Calculated properties

## C4H6HgN8S2 in P21/c
DFT-HSE06 results
calculated E_g^dir: 3.73 eV
calculated band gap in the presence of spin-orbit coupling: 3.72 eV
calculated direct band gap with SOC: 3.72 eV

## LiGd2RuO6 in P21/c
DFT-HSE06 results
calculated E_g^dir: 2.66 eV

## Tl3SnV2F9 in P-3m1
r2SCAN+U results
minimum vanadium–fluorine bond distance d_min: 2.06 Å
minimum tin–fluorine bond distance d_min: 2.35 Å
minimum thallium–fluorine bond distance d_min: 2.93 Å

## MgPt2Sn2 in Pmmn
DFT-r2SCAN results
g(E_F): 0.29 per eV per atom

## CaLa2Te3 in Immm
r2SCAN+rVV10 results
ε″ (interband, 0.5 eV): 30
ε″ (interband, 0.75 eV): 8.8
ε″ (interband, 1 eV): 2.9
ε″ (interband, 1.25 eV): 2.1
ε″ (interband, 1.5 eV): 2.3
ε″ (interband, 2 eV): 3.0

## Cu3WO6 in Pa-3
DFT-r2SCAN results
electron effective mass m_n* (density of states): 14 m₀
effective density of states in the conduction band at room temperature: 1.4e+21 per cm³
separation between the lowest conduction band and the next one of the same spin: 0.00 eV
effective mass of a hole (m*_h): 49 m₀
valence band DOS mass: 29 m₀
300 K effective density of valence-band states N_V: 3.9e+21 per cm³

## C16H17ClO6 in C2
r2SCAN+rVV10 results
principal EFG component V_zz at the Cl site: 35.2 ×10²¹ V/m²
chlorine electric field gradient (EFG) asymmetry parameter: 0.03
absolute value of eQV_zz/h at the chlorine nucleus: 69.5 MHz
highest NQR transition frequency for Cl: 34.8 MHz

## Hg7P6Br4 in P21/c
DFT-r2SCAN results
effective hole mass m_h along the reciprocal axis a*: 0.54 m₀
hole eff. mass (b direction): 0.59 m₀
hole effective mass along the c axis: 1.0 m₀

## Tm(SeO3)Cl in Pnma
DFT-r2SCAN results
per-atom electron population of the occupied Tm(5d) states: 1.2
Tm 5d-band center vs. VBM (occupied states): -2.73 eV
per-atom electron population of the occupied Se(4p) states: 2.1
Se 4p-band center vs. VBM (occupied states): -4.59 eV
per-atom electron population of the occupied Cl(3p) states: 5.5
Cl 3p-band center vs. VBM (occupied states): -1.16 eV

## Ba3Cu2As4 in C2/m
r2SCAN+rVV10 results
per-atom electron population of the occupied As(4p) states: 4.3
arsenic 4p band centre (filled states only, Fermi level at zero): -2.73 eV

## Pd7GaGe2 in I4/mmm
DFT-r2SCAN results
CIELAB lightness: 82
a*: 1
b* value: 6
CIELAB chroma C*: 6

## ordered Ta0.8125Nb0.1875 in Amm2
DFT-r2SCAN results
ΔH_f: 0.00 eV/atom

## Ba2Pd6Sb in C2/m
DFT-r2SCAN results
cell volume per atom: 21.4 Å^3/atom

## RbZnAuSe2 in Cmme
r2SCAN+rVV10 results
energy separation ΔE to the next valence band: 0.54 eV

## Sr2UVS6 in P-1
DFT-r2SCAN results
⟨V_Bader⟩(Sr): 19.8 Å^3
⟨V_Bader⟩(U): 18.0 Å^3
⟨V_Bader⟩(V): 9.7 Å^3
⟨V_Bader⟩(S): 28.0 Å^3

## Ca2YBiO6 in R-3
DFT-r2SCAN results
principal EFG component V_zz at the Bi site: -8.08 ×10²¹ V/m²
bismuth electric field gradient (EFG) asymmetry parameter: 0.00
absolute value of eQV_zz/h at the bismuth nucleus: 82.4 MHz
highest NQR transition frequency for Bi: 13.7 MHz
principal EFG component V_zz at the O site: 8.47 ×10²¹ V/m²
oxygen electric field gradient (EFG) asymmetry parameter: 0.21